Calculations on Ti7IrSi8 (Pm, No. 6) (under biaxial strain of +1% in the (001) plane, other dimensions fixed) with MACE-MPA-0 (machine-learned potential) yield a ΔE vs. the undeformed cell of 3.022 meV per atom and a mean in-plane normal stress in the tension-positive convention of 3.259 GPa. Calculations on SnSi3CGe3 (Cm, No. 8) (+1.5% biaxial strain parallel to (100)) with GFN1-xTB (tight binding) yield a ΔE vs. the undeformed cell of 4.867 meV per atom and a mean in-plane normal stress in the tension-positive convention of 2.490 GPa. Calculations on In4TeSe2S (R3m, No. 160) (under biaxial strain of -2.25% in the (0001) plane, other dimensions fixed) with MACE-MPA-0+D3(BJ) (machine-learned potential) yield a ΔE vs. the undeformed cell of 7.746 meV per atom and a mean in-plane normal stress in the tension-positive convention of -1.917 GPa. With PET-OMat-S (machine-learned potential), we obtain for ordered Mg0.25Zn0.75O (P3m1, No. 156) (-2.4% biaxial strain parallel to (11-20)) a ΔE vs. the undeformed cell of 7.554 meV per atom and a mean in-plane normal stress in the tension-positive convention of -3.925 GPa. With DFT-PBEsol, we obtain for galena (PbS) (Fm-3m) (-0.75% uniaxial strain along [001]) a ΔE vs. the undeformed cell of 0.683 meV per atom and a uniaxial stress (+ tensile, − compressive) of -1.150 GPa. Calculations on CaB6 (Pm-3m) (+1.6% biaxial strain in the (110) plane) with PET-OMat-S+D3(BJ) (machine-learned potential) yield a ΔE vs. the undeformed cell of 4.383 meV per atom and a mean in-plane normal stress in the tension-positive convention of 4.218 GPa. Calculations on B2 ScAl (-1.5% biaxial strain parallel to (001)) with MACE-MPA-0 (machine-learned potential) yield a ΔE vs. the undeformed cell of 3.110 meV per atom and a mean in-plane normal stress in the tension-positive convention of -1.663 GPa. With PET-OMAD-S (machine-learned potential), we obtain for ordered Sn0.125Si0.375Ge0.5 (P3m1, No. 156) (+4.5% shear deformation between [0001] and [1-100]) a ΔE vs. the undeformed cell of 4.693 meV per atom and a τ_shear of 1.440 GPa.